DFT results

1. a-InGaZnO4 (6.9 OH/nm²), Sn atom (in C8H25N4Sn; bonded to 4 N, and to O of the surface) of reacted Sn(NMe2)4 (turned into C8H25N4Sn (with H from the slab, on Ga and O)), coverage 0.86 × 10¹⁴ cm⁻²: HSE06 ΔSCF on r2SCAN+rVV10 geometries (remark: its lab check passed, but had no case like this; one small patch, and a learned potential made the glass; the surface is metastable, as it has a lower form; its calibration, in a metal, may not carry over; other products may be lower) Sn 3d5/2 BE (vs. E_vac of the adsorbate-free surface, one-point calibration to experiment) 492.13 eV
2. low-cristobalite SiO2 (101) facet terminated by single silanols at 4.9/nm², Sn atom (in a molecule with no bond to the surface; bonded to 4 N) of intact adsorbed Sn(NMe2)4, coverage 0.61 × 10¹⁴ cm⁻²: r2SCAN ΔSCF on r2SCAN+rVV10 geometries (remark: its lab check passed, but had no case like this; its calibration, in a metal, may not carry over) Sn 3d5/2 BE (vs. E_vac of the adsorbate-free surface, one-point calibration to experiment) 492.76 eV
3. gaseous tin tetrachloride (SnCl4), Sn atom (bonded to 4 Cl), isolated molecule: HSE06 ΔSCF on r2SCAN+rVV10 geometries (remark: its calibration, in a metal, may not carry over) Sn 3d5/2 core ionization energy (vacuum-level reference, calibrated using one measured peak) 495.06 eV
4. gaseous tin tetrabromide (SnBr4), Sn atom (bonded to 4 Br), isolated-molecule calculation: r2SCAN ΔSCF on r2SCAN+rVV10 geometries (remark: its calibration, in a metal, may not carry over) Sn 3d5/2 core ionization energy (vacuum-level reference, calibrated using one measured peak) 494.53 eV
5. clean (110)-oriented RuAl surface, Sn atom (bonded to 3 Cl, and to Ru of the surface) of intact adsorbed SnCl4, coverage 1.00 × 10¹⁴ cm⁻²: RPBE ΔSCF on r2SCAN+rVV10 geometries (remark: its lab check passed, but had no case like this; partly dissociated, with a bond stretched by over 18%; its calibration, in a metal, may not carry over; at best metastable, as a reacted form is lower) BE(Sn 3d5/2) relative to the Fermi edge with single-line experimental calibration 485.76 eV
6. bare Cu(111) surface, Sn atom (bonded to 3 Cu of the surface) of reacted SnI4 (split into I2Sn (on Cu) and 2 × I (on Cu)), coverage 1.14 × 10¹⁴ cm⁻²: PBEsol ΔSCF on r2SCAN+rVV10 geometries (remark: its lab check passed, but had no case like this; its calibration, in a metal, may not carry over; other products may be lower) BE(Sn 3d5/2) relative to the Fermi edge with single-line experimental calibration 485.57 eV